First-principles data

F⁻-induced scission of the Ti–O bond of Ti(OH)₃-OSi(OH)₃ (a model cluster for Ti silicate) in water, with 3 extra explicit water molecules and 1 M etchant, route where the new group first attaches to the metal | r²SCAN-D4/SMD//B3LYP-D4 (remark: this method missed its lab check; the metal has fewer neighbors than in many solids, so may react far more easily than its film; the metal may hold too few waters; ωB97M-V's barriers on metals are below measured ones; forms with a further bridge, which can be much lower, were left out) | largest free energy barrier at 25 °C measured from the reactants or any preceding minimum: 38.2 kJ/mol | log10 of the Eyring rate constant per bond (s⁻¹) at 25 °C and 1 M etchant: 6.1
the aqueous cleavage of the Si-H bond of SiH(SiH3)2-H (a cluster model of silicon) by water, 3 further explicit waters, in pure water, an alternative to the lowest path found, direct path with no adduct | ωB97M-V/SMD//B3LYP-D4 (remark: this method missed its lab check) | largest free energy barrier at 25 °C measured from the reactants or any preceding minimum: 128.9 kJ/mol
the aqueous cleavage of the Si-O bond of Si(OH)2F-OSi(OH)3 (a cluster model of SiO2) by OH⁻, 2 further explicit waters, etchant at 1 mol/L, associative path | ωB97M-V/C-PCM//B3LYP-D4 (remark: this method missed its lab check) | largest free energy barrier at 25 °C measured from the reactants or any preceding minimum: 44.9 kJ/mol | log10 of the Eyring rate constant per bond (s⁻¹) at 25 °C and 1 M etchant: 4.9
aqueous cleavage of the Si-Si bond of Si(OSiH3)(SiH3)2-SiH3 (a cluster model of silicon under its native oxide) by HF, microsolvated by 3 extra waters, 1 mol/L etchant, associative route | r²SCAN-D4/SMD//B3LYP-D4 (remark: this method missed its lab check) | largest free energy barrier at 25 °C measured from the reactants or any preceding minimum: 96.5 kJ/mol | log10 of the Eyring rate constant per bond (s⁻¹) at 25 °C and 1 M etchant: -4.1
water-induced Si–Ge bond scission in aqueous SiHF₂-GeH₃ (a molecular model of SiGe), neat H₂O, 3 added explicit H₂O, associative route other than the lowest-lying one located | ωB97M-V/SMD//B3LYP-D4 (remark: this method missed its lab check; ωB97M-V's barriers for Ge and SiGe are far above those from measured etch rates) | largest free energy barrier at 25 °C measured from the reactants or any preceding minimum: 66.4 kJ/mol
Si-O bond breaking by F⁻ (aqueous, SiO_xN_y cluster model SiF₃-OSi(NH₂)₃), microsolvated by 3 extra waters, 1 mol/L etchant, associative route | LC-ωPBE-D3(BJ)/SMD//B3LYP-D4 (remark: this method missed its lab check) | largest free energy barrier at 25 °C measured from the reactants or any preceding minimum: 51.6 kJ/mol | log10 of the Eyring rate constant per bond (s⁻¹) at 25 °C and 1 M etchant: 3.8
reaction GeH(SiH₃)F-H + F⁻ (Ge-H cleavage, aqueous, SiGe cluster model), microsolvated by 3 extra waters, 1 mol/L etchant, associative route | PBE0-D3(BJ)/SMD//B3LYP-D4 (remark: this method missed its lab check; ωB97M-V's barriers for Ge and SiGe are far above those from measured etch rates) | largest free energy barrier at 25 °C measured from the reactants or any preceding minimum: 135.0 kJ/mol | log10 of the Eyring rate constant per bond (s⁻¹) at 25 °C and 1 M etchant: -10.9
the aqueous oxidation of the Si-H bond of Si(SiH3)F2-H (a cluster model of silicon) by HO2⁻, 3 further explicit waters, etchant at 1 mol/L, an alternative to the lowest path found, multistep oxidation | DLPNO-CCSD(T)/CBS//B3LYP-D4 plus ωB97M-V/SMD solvation (remark: this method missed its lab check; rough, as a constrained structure stands in for a saddle) | largest free energy barrier at 25 °C measured from the reactants or any preceding minimum: 52.4 kJ/mol
the aqueous cleavage of the Si-H bond of SiHF2-H by HF2⁻, 3 further explicit waters, etchant at 1 mol/L, associative path | LC-ωPBE-D3(BJ)/SMD//B3LYP-D4 (remark: this method missed its lab check) | largest free energy barrier at 25 °C measured from the reactants or any preceding minimum: 42.5 kJ/mol | log10 of the Eyring rate constant per bond (s⁻¹) at 25 °C and 1 M etchant: 5.3
the aqueous cleavage of the Si-H bond of Si(OSiH3)2(SiH3)-H (a cluster model of silicon's native oxide) by OH⁻, 3 further explicit waters, etchant at 1 mol/L, associative path | r²SCAN-D4/SMD//B3LYP-D4 (remark: this method missed its lab check) | largest free energy barrier at 25 °C measured from the reactants or any preceding minimum: 34.3 kJ/mol | log10 of the Eyring rate constant per bond (s⁻¹) at 25 °C and 1 M etchant: 6.8
splitting of the Ge–H bond in Ge(GeH₃)₃–H (a cluster mimicking Ge) by molecular water under aqueous conditions, pure water, 3 explicit water molecules added, direct reaction, no adduct formed | ωB97M-V/SMD//B3LYP-D4 (remark: this method missed its lab check; ωB97M-V's barriers for Ge and SiGe are far above those from measured etch rates) | largest free energy barrier at 25 °C measured from the reactants or any preceding minimum: 197.5 kJ/mol | per-bond log10 TST rate (rate in s⁻¹) in water alone at T = 25 °C: -21.8
aqueous cleavage of the Si-H bond of Si(SiH3)(CH3)(OH)-H (a cluster model of silicon with carbon) by water, model with 3 extra explicit waters, reacting associatively in pure water | ωB97M-V/SMD//B3LYP-D4 (remark: this method missed its lab check) | largest free energy barrier at 25 °C measured from the reactants or any preceding minimum: 120.1 kJ/mol | per-bond log10 TST rate (rate in s⁻¹) in water alone at T = 25 °C: -8.2
the aqueous cleavage of the Si-O bond of Si(OH)2F-OSi(OH)3 (a cluster model of SiO2) by water (helped by H2PO4⁻), 3 further explicit waters, etchant at 1 mol/L, associative path | ωB97M-V/C-PCM//B3LYP-D4 (remark: this method missed its lab check) | largest free energy barrier at 25 °C measured from the reactants or any preceding minimum: 68.8 kJ/mol | log10 of the Eyring rate constant per bond (s⁻¹) at 25 °C and 1 M etchant: 0.7
the aqueous cleavage of the Si-O bond of SiF3-OB(OH)3⁻ (a cluster model of borosilicate glass) by water, 3 further explicit waters, in pure water, associative path | PBE0-D3(BJ)/SMD//B3LYP-D4 (remark: this method missed its lab check; rough, as its top isn't a saddle) | largest free energy barrier at 25 °C measured from the reactants or any preceding minimum: 27.7 kJ/mol | per-bond log10 TST rate (rate in s⁻¹) in water alone at T = 25 °C: 7.9
silicon nitride Si-N scission by HF₂⁻ with NH₄⁺ (aqueous, cluster model SiF₃-N(SiH₃)₂), 3 extra explicit H2O, [preassociated etchant] = 1 M, associative mechanism | ωB97M-V/C-PCM//B3LYP-D4 (remark: this method missed its lab check; rough, as its top isn't a saddle; ωB97M-V's Si-N barriers are far below those from measured etch rates) | largest free energy barrier at 25 °C measured from the reactants or any preceding minimum: 35.2 kJ/mol | log10 of the pseudo-first-order Eyring rate constant per bond in s⁻¹ at 25 °C and 1 mol/L preassociated etchant: 6.6
Ga-O bond breaking by H₃PO₄(aq) in Ga₂O₃ modeled as a Ga(OH)₂(H₂O)-OGa(OH)₂(H₂O) cluster, with 3 extra explicit water molecules and 1 M etchant, route where the new group first attaches to the metal | ωB97M-V/C-PCM//B3LYP-D4 (remark: this method missed its lab check; the metal has fewer neighbors than in many solids, so may react far more easily than its film; the metal may hold too few waters; ωB97M-V's barriers on metals are below measured ones; forms with a further bridge, which can be much lower, were left out) | largest free energy barrier at 25 °C measured from the reactants or any preceding minimum: 44.8 kJ/mol | log10 of the Eyring rate constant per bond (s⁻¹) at 25 °C and 1 M etchant: 5.0
breaking of the Mo-O bond in a cluster model of MoO₃, MoO₂(OH)-OMoO₂OH, on reaction with H₂PO₄⁻ in the aqueous phase, with 3 extra explicit water molecules and 1 M etchant, route where the new group first attaches to the metal | PBE0-D3(BJ)/SMD//B3LYP-D4 (remark: this method missed its lab check; the vibrations don't confirm a saddle; the metal has fewer neighbors than in many solids, so may react far more easily than its film; the metal may hold too few waters; ωB97M-V's barriers on metals are below measured ones; forms with a further bridge, which can be much lower, were left out) | largest free energy barrier at 25 °C measured from the reactants or any preceding minimum: 28.1 kJ/mol | log10 of the Eyring rate constant per bond (s⁻¹) at 25 °C and 1 M etchant: 7.9
cleavage of the Si–H bond in the Si(GeH₃)(SiH₃)(OH)–H cluster model of SiGe by HF₂⁻ in aqueous solution, microsolvated by 3 extra waters, 1 mol/L etchant, associative route | ωB97M-V/SMD//B3LYP-D4 (remark: this method missed its lab check) | largest free energy barrier at 25 °C measured from the reactants or any preceding minimum: 51.9 kJ/mol | log10 of the Eyring rate constant per bond (s⁻¹) at 25 °C and 1 M etchant: 3.7 | decimal logarithm of the second-order Eyring rate coefficient per bond in dm³ mol⁻¹ s⁻¹ at 25 °C and infinite dilution: 3.7
hydrolytic Si–N scission mediated by aqueous NH₃ in a Si(NHSiH₃)₂F-NHSiH₃ cluster representing silicon nitride, microsolvated by 3 extra waters, 1 mol/L etchant, associative route | PBE0-D3(BJ)/SMD//B3LYP-D4 (remark: this method missed its lab check; a lower path may exist; ωB97M-V's Si-N barriers are far below those from measured etch rates) | largest free energy barrier at 25 °C measured from the reactants or any preceding minimum: 52.8 kJ/mol | log10 of the Eyring rate constant per bond (s⁻¹) at 25 °C and 1 M etchant: 3.5
the aqueous cleavage of the Si-C bond of Si(OH)3-CH2CH2SiH3 (a cluster model of SiC or SiCO) by F⁻, 3 further explicit waters, etchant at 1 mol/L, associative path | PBE0-D3(BJ)/SMD//B3LYP-D4 (remark: this method missed its lab check) | largest free energy barrier at 25 °C measured from the reactants or any preceding minimum: 162.6 kJ/mol | log10 of the Eyring rate constant per bond (s⁻¹) at 25 °C and 1 M etchant: -15.7
the aqueous cleavage of the Si-O bond of SiF3-OPO(OH)2 (a cluster model of phosphosilicate glass) by HF, 3 further explicit waters, etchant at 1 mol/L, an alternative to the lowest path found, associative path | ωB97M-V/SMD//B3LYP-D4 (remark: this method missed its lab check; rough, as a constrained structure stands in for a saddle; a structure keeps a stray imaginary mode) | largest free energy barrier at 25 °C measured from the reactants or any preceding minimum: 39.5 kJ/mol
the aqueous cleavage of the Si-Si bond of Si(OH)3-SiH2OH (a cluster model of silicon) by HF2⁻, 3 further explicit waters, etchant at 1 mol/L, associative path | ωB97M-V/C-PCM//B3LYP-D4 (remark: this method missed its lab check) | largest free energy barrier at 25 °C measured from the reactants or any preceding minimum: 56.5 kJ/mol | log10 of the Eyring rate constant per bond (s⁻¹) at 25 °C and 1 M etchant: 2.9
Si–N bond cleavage by aqueous OH⁻ in the silicon nitride cluster model Si(OH)₃-NH₂, microsolvated by 4 extra waters, 1 mol/L etchant, associative route | ωB97M-V/SMD//B3LYP-D4 (remark: this method missed its lab check; ωB97M-V's Si-N barriers are far below those from measured etch rates) | largest free energy barrier at 25 °C measured from the reactants or any preceding minimum: 47.1 kJ/mol | log10 of the Eyring rate constant per bond (s⁻¹) at 25 °C and 1 M etchant: 4.5 | decimal logarithm of the second-order Eyring rate coefficient per bond in dm³ mol⁻¹ s⁻¹ at 25 °C and infinite dilution: 5.6
H₃O⁺-assisted hydrolysis of GeCl₂(OH)–OGeH₃ (a cluster mimicking GeO₂) at the Ge–O bond in water, microsolvated by 3 extra waters, 1 mol/L etchant, associative route | ωB97M-V/C-PCM//B3LYP-D4 (remark: this method missed its lab check) | largest free energy barrier at 25 °C measured from the reactants or any preceding minimum: 63.8 kJ/mol | log10 of the Eyring rate constant per bond (s⁻¹) at 25 °C and 1 M etchant: 1.6
the aqueous cleavage of the Si-O bond of Si(OSiH3)(OH)2-OSiH3 (a cluster model of SiO2) by NH2OH (by its O), 3 further explicit waters, etchant at 1 mol/L, associative path | LC-ωPBE-D3(BJ)/SMD//B3LYP-D4 (remark: this method missed its lab check) | largest free energy barrier at 25 °C measured from the reactants or any preceding minimum: 90.4 kJ/mol | log10 of the Eyring rate constant per bond (s⁻¹) at 25 °C and 1 M etchant: -3.0
Si-Ge bond breaking by HF(aq) in SiGe modeled as a SiH₂(GeH₃)-GeH₃ cluster, explicit solvation by 3 further H2O, 1 mol dm⁻³ etchant, associative mechanism as an alternative to the lowest route found | LC-ωPBE-D3(BJ)/SMD//B3LYP-D4 (remark: this method missed its lab check; ωB97M-V's barriers for Ge and SiGe are far above those from measured etch rates) | largest free energy barrier at 25 °C measured from the reactants or any preceding minimum: 111.9 kJ/mol
Si-Ge scission by HF with HOAc (aqueous, SiGe modeled as the cluster Si(GeH₃)(OH)₂-GeH₃), 3 extra explicit H2O, [preassociated etchant] = 1 M, associative mechanism | LC-ωPBE-D3(BJ)/SMD//B3LYP-D4 (remark: this method missed its lab check; ωB97M-V's barriers for Ge and SiGe are far above those from measured etch rates) | largest free energy barrier at 25 °C measured from the reactants or any preceding minimum: 71.2 kJ/mol | log10 of the pseudo-first-order Eyring rate constant per bond in s⁻¹ at 25 °C and 1 mol/L preassociated etchant: 0.3
the aqueous cleavage of the Ge-Ge bond of GeH(SiH3)2-GeH3 (a cluster model of SiGe) by HF2⁻, 3 further explicit waters, etchant at 1 mol/L, an alternative to the lowest path found, direct path with no adduct | ωB97M-V/C-PCM//B3LYP-D4 (remark: this method missed its lab check; ωB97M-V's barriers for Ge and SiGe are far above those from measured etch rates) | largest free energy barrier at 25 °C measured from the reactants or any preceding minimum: 173.2 kJ/mol
H₃PO₄-mediated Si–O bond hydrolysis in Si(OSiH₃)₃–OSiH₃ (SiO₂ cluster model) in water, adduct-free direct pathway, 1 M etchant, 3 added explicit waters | ωB97M-V/C-PCM//B3LYP-D4 (remark: this method missed its lab check) | largest free energy barrier at 25 °C measured from the reactants or any preceding minimum: 106.5 kJ/mol | log10 of the Eyring rate constant per bond (s⁻¹) at 25 °C and 1 M etchant: -5.9
aqueous-phase reaction of two molecules of HF with the low-k SiCOH model cluster Si(OSiH₃)₂(CH₃)–OSiH₃ that breaks the Si–O bond, 3 extra explicit H2O, [preassociated etchant] = 1 M, direct route, no adduct | LC-ωPBE-D3(BJ)/SMD//B3LYP-D4 (remark: this method missed its lab check) | largest free energy barrier at 25 °C measured from the reactants or any preceding minimum: 77.8 kJ/mol | log10 of the pseudo-first-order Eyring rate constant per bond in s⁻¹ at 25 °C and 1 mol/L preassociated etchant: -0.8
breaking of the Si-O bond in a cluster model of SiO₂, Si(OH)F₂-OSiH₃, on reaction with HF₂⁻ in the aqueous phase, microsolvated by 6 extra waters, 1 mol/L etchant, associative route | PBE0-D3(BJ)/SMD//B3LYP-D4 (remark: this method missed its lab check) | activation free energy at 25 °C (largest rise from the reactants or any earlier minimum, on or off the pathway): 37.0 kJ/mol | log10 of the Eyring rate constant per bond (s⁻¹) at 25 °C and 1 M etchant: 6.3
Si-O cleavage by aqueous HO₂⁻ (O-O bond preserved) in a Si(OH)F₂-OSiH₃ cluster representing SiO₂, explicit solvation by 3 further H2O, 1 mol dm⁻³ etchant, associative mechanism as an alternative to the lowest route found | ωB97M-V/C-PCM//B3LYP-D4 (remark: this method missed its lab check) | largest free energy barrier at 25 °C measured from the reactants or any preceding minimum: 76.2 kJ/mol